Task: estimate the r2SCAN+rVV10 result for the reaction SiH4(g) + Cl* → H* + SiH3Cl(g) (exchange with a surface group; the two bonds swap partners) at a surface Si atom on Cl-terminated Si(001)-(2×1) under −1.5% in-plane strain (2.29 nm² simulation cell).
Answer: length of the new H-Si bond in the product 1.49 Å